amorphous indium-gallium oxide (1:1 In:Ga), O atom (bonded to 1 In and 2 Ga; 2.67 Å from the defect) at an O vacancy (charge 0; the missing O was bonded to 1 In and 2 Ga; nearest metals In at 1.5 Å, Ga at 1.8 Å, Ga at 2.5 Å, Ga at 3.0 Å and Ga at 3.6 Å); HSE06 on r2SCAN geometries (remark: such values missed their lab check; a learned potential made the glass); ¹⁷O quadrupolar coupling constant C_Q: 6.07 MHz
amorphous 10:1:1 indium-gallium-zinc oxide, O atom (bonded to 3 In at 2.04 to 2.23 Å), pristine, quenched model 7; r2SCAN with semicore states (remark: such values missed their lab check; a learned potential made the glass); ¹⁷O quadrupolar coupling constant C_Q: 5.71 MHz
amorphous indium-gallium oxide (1:5 In:Ga), O atom (bonded to 1 In and 2 Ga; 3.54 Å from the defect) at an O vacancy holding one H (charge -1; as H on metal; the missing O was bonded to 1 In and 2 Ga; nearest metals Ga at 1.6 Å, In at 1.7 Å, Ga at 2.2 Å, Ga at 3.3 Å and In at 3.4 Å); HSE06 on r2SCAN geometries (remark: such values missed their lab check; a learned potential made the glass; metals trap two of the electrons, and in HSE06 such forms are almost never as stable as charge +1; includes a lasting rearrangement of the glass); ¹⁷O quadrupolar coupling constant C_Q: 5.74 MHz
amorphous 1:4:1 indium-gallium-zinc oxide, O atom (bonded to 1 In and 2 Ga at 1.91 to 2.12 Å), pristine, quenched model 8; r2SCAN with semicore states (remark: such values missed their lab check; a learned potential made the glass); ¹⁷O quadrupolar coupling constant C_Q: 3.62 MHz